Simulation summary

compound	symmetry	case	method	result
1T-Se₂V	-	Br incorporated on the Se sublattice, substituted fraction x = 1/18	HISS	net spin magnetization integrated over the cell 11.86 μB; largest on-site spin moment 1.810 μB
trigonal Sn₂Sr	P3̄m1	Pb incorporated on the Sn sublattice, substituted fraction x = 1/18	r2SCAN+rVV10	theoretical E_LUMO − E_HOMO 0.000 eV